Simulation summary

Compound	Space group	Case	Functional	Result
Ba₅As₄(001) slab	Cmce, no. 64	2 Ba termination above As	r2SCAN+rVV10	outer atoms move out from slab middle (Ba) -0.20 Å
SrZrSe₃ (strontium zirconium selenide)	Pnma, no. 62	(001) slab, Se termination above Sr	r2SCAN+rVV10	outer atoms move out from slab middle (Se) -0.03 Å
Ba3FeIr2O9	P63/mmc	(0001) surface, ending in half a plane of Fe over 3 O	DFT-r2SCAN	outer atoms move out from slab middle (Fe) -0.43 Å
SmAgAs₂(112) slab	P4/nmm, no. 129	As termination above Sm	DFT-r2SCAN	outer atoms move out from slab middle (As) 0.15 Å
tetragonal chromium monoboride(001) slab	I4₁/amd, no. 141	Cr termination above B	DFT-r2SCAN	outer atoms move out from slab middle (Cr) -0.01 Å
kermesite (antimony oxysulfide)	-	(10-1) slab, S termination above S and 2 Sb	r2SCAN+rVV10	outer atoms move out from slab middle (S) 0.00 Å
BaPdSn	P21/c	(010) surface, ending in Pd over BaSn	DFT-r2SCAN	outer atoms move out from slab middle (Pd) -0.28 Å
YNi4B	P6/mmm	(10-11) surface, ending in half a plane of Y over Ni	DFT-r2SCAN	outer atoms move out from slab middle (Y) -0.04 Å
Ba₃In₄Sn₄(100) slab	Immm, no. 71	Ba₃In₄Sn₄ termination above Ba₃In₄Sn₄	DFT-r2SCAN	outer atoms move out from slab middle (In) 0.09 Å; outer atoms move out from slab middle (Sn) -0.26 Å
Ca3Si2As4	P21/c	(10-1) surface, ending in Si over SiAs	DFT-r2SCAN	outer atoms move out from slab middle (Si) -0.92 Å
pseudobrookite magnesium dititanate(100) slab	-	MgTi₂O₅ termination above MgTi₂O₅	DFT-r2SCAN	outer atoms move out from slab middle (Ti) -0.10 Å; outer atoms move out from slab middle (Mg) -0.07 Å
tetragonal potassium hydrogen fluoride(112) slab	-	F termination above K₂H₂F₂	DFT-r2SCAN	outer atoms move out from slab middle (F) -0.17 Å
TiSnO₃(100) slab	P2₁/m, no. 11	Sn termination above O	r2SCAN+rVV10	outer atoms move out from slab middle (Sn) -0.01 Å
epsilon-Fe2N-type tungsten hemicarbide(10-10) slab	-	a half layer of W₂C termination above W₂C	DFT-r2SCAN	outer atoms move out from slab middle (W) -0.28 Å; outer atoms move out from slab middle (C) 0.07 Å
NiNb2O6	P42/mnm	(100) surface, ending in 3 O over NiNb2	r2SCAN+U	outer atoms move out from slab middle (O) 0.07 Å
Y₃Si₂O₈Cl(010) slab	Pnma, no. 62	O termination above YO	DFT-r2SCAN	outer atoms move out from slab middle (O) -0.09 Å